Computed values

ordered HgSi0.25Ge0.75Te (P3m1, no. 156), under biaxial strain of -1.5% in the (0001) plane by GGA-PBEsol -> electronic density of states near the Fermi level (within about 0.4 eV) 0.324 states/eV per atom, average in-plane stress (tensile positive) -0.801 GPa
Sc3SiTeSe (Imm2, no. 44) by WC -> electronic density of states near the Fermi level (within about 0.4 eV) 0.407 states/eV per atom
CoNiAl4 (P4/mmm) by r²SCAN -> electronic density of states near the Fermi level (within about 0.4 eV) 0.533 states/eV per atom, frequency of the highest optical mode at Γ in the computed cell 332.1 cm⁻¹
TiZr5N6 (P4/mmm) by GGA-PBEsol -> electronic density of states near the Fermi level (within about 0.4 eV) 0.354 states/eV per atom
FeBe3 (P4/mmm, no. 123) by HSE (remark: not the ground state; doubtful: it relaxed to a cell whose proportions differ from the given one's by over 8%) -> electronic density of states near the Fermi level (within about 0.4 eV) 0.234 states/eV per atom, largest local magnetic moment (spin contribution) 2.384 μ_B
Cr8Al3B (P422, no. 89) by BLYP -> electronic density of states near the Fermi level (within about 0.4 eV) 0.957 states/eV per atom
TiTa2V3N6 (P3m1, no. 156) by GGA-PBEsol -> electronic density of states near the Fermi level (within about 0.4 eV) 0.344 states/eV per atom, polycrystalline shear modulus in the Voigt-Reuss-Hill approximation 238.9 GPa, Hill-averaged Young's modulus 579.9 GPa, single-crystal elastic constant C11 621.9 GPa, single-crystal elastic constant C12 196.3 GPa, single-crystal elastic constant C13 136.4 GPa
ZrMoS2SeTe (P1, no. 1) by revTPSS -> electronic density of states near the Fermi level (within about 0.4 eV) 0.595 states/eV per atom